Computed values

compound & case & theory & remark & bond length between adsorbate O and surface Si [angstrom] & H···A distance as acceptor A in N–H···A [angstrom] & height above the topmost non-hydrogen atom of the adsorbate-free surface [angstrom] \\
\hline
β-Si3N4(0001) with 6.0 Si-H and 6.0 NH per nm² & O atom (bonded to Si of the surface; accepting an H bond from N) of reacted O3 (split into OH (with H from the slab, on Si), O (on Si) and O (on N)), 0.67 nm⁻² coverage & r²SCAN+rVV10 & other products may be lower & 1.61 & 2.07 & 1.2 \\